- filled skutterudite CeRu4P12: DFT (LDA) (remark: doubtful: the gap is so narrow that the bands may be crossed or inverted) calculated direct band gap 0.165 eV; vs observed: optical gap = 0.2 eV (filled skutterudite, optical)
- InScZnO4 (R3m, No. 160), -1.5% [1-100] uniaxial strain: DFT (PBEsol) mean lateral strain ε_lat 0.595 %
- TiMoGe (P3m1, No. 156): DFT (PBE) average DOS within approximately ±0.2 eV of the Fermi level 0.680 states/eV per atom, avg. Fermi velocity vF 2.654 10⁵ m/s
- WRe (Cmmm, No. 65), +1% isotropic strain within the (100) plane: DFT (PBEsol) (remark: without LO-TO splitting) maximum zone-center phonon frequency (no LO-TO splitting) 197 cm-1
- GaAl (Pm-3m, No. 221): DFT (PBEsol) average DOS within approximately ±0.2 eV of the Fermi level 0.402 states/eV per atom, avg. Fermi velocity vF 16.16 10⁵ m/s, energy relative to the Cm phase 56.94 meV atom⁻¹
- In6P5As (Cm, No. 8): MACE-MPA-0 (machine-learned potential) (remark: without LO-TO splitting) maximum zone-center phonon frequency (no LO-TO splitting) 406 cm-1
- Cu2InScO4 (P-3m1, No. 164), +1.5% (11-20) biaxial strain, out-of-plane dimension fixed: DFT (PBE) calculated direct band gap 0.822 eV
- Pd5NiGe3 (Amm2, No. 38), +3.6% [010] uniaxial strain: DFT (PBEsol) a 3.291 Å, lattice parameter b 11.83 Å, unit cell dimension c 6.606 Å, mass density 10.45 g/cm3, average distance from each atom to its closest neighbor 2.471 Å, shortest Ge–X distance (X in the first shell) 2.381 Å
- Al3P2As (P3m1, No. 156): DFT (PBEsol) C13 43.72 GPa, C33 157.7 GPa, C44 38.37 GPa, polycrystalline Poisson's ratio ν (Hill average) 0.274, empirical-model Hv 6.585 GPa, longitudinal sound speed in the polycrystalline material 7.023 km s⁻¹
- Mo2Re2ZnAl (Cm, No. 8), +3.6% (100) biaxial strain, out-of-plane dimension fixed: DFT (PBEsol) average distance from each atom to its closest neighbor 2.677 Å, shortest Zn–X distance (X in the first shell) 2.760 Å, longest Zn bond length in the first coordination shell 3.305 Å
- La3Si2 (P4/mbm, No. 127): DFT (r2SCAN) a 7.937 Å, unit cell dimension c 4.483 Å, mass density 5.562 g/cm3, average distance from each atom to its closest neighbor 2.908 Å; vs observed: a = 7.87, c = 4.5 Å, density = 5.633 g/cm³ (X-ray)
- MgCdZn2S4 (P3m1, No. 156): PBEsol+D3(BJ) directionally averaged hole effective mass (harmonic mean) 0.500 m0
- NiSi2 (Fm-3m, No. 225), -2.4% isotropic strain within the (110) plane: DFT (PBEsol) average DOS within approximately ±0.2 eV of the Fermi level 0.293 states/eV per atom, avg. Fermi velocity vF 6.380 10⁵ m/s, elastic strain energy 12.18 meV atom⁻¹, avg. in-plane stress (+ = tension) -6.205 GPa
- θ-Al2O3, +1% isotropic strain within the (001) plane: DFT (PBE) elastic strain energy 2.344 meV atom⁻¹, avg. in-plane stress (+ = tension) 3.876 GPa
- Cd5SeTe4 (R3m), -3.6% biaxial strain in the (0001) plane: optB88-vdW (remark: doubtful: the gap is so narrow that the bands may be inverted) me* 0.05 m0
- LiNO3 (R-3c, No. 167), +0.5% [11-20] uniaxial strain: DFT (PBEsol) elastic strain energy -0.011 meV atom⁻¹, σ (uniaxial, tension positive) 0.453 GPa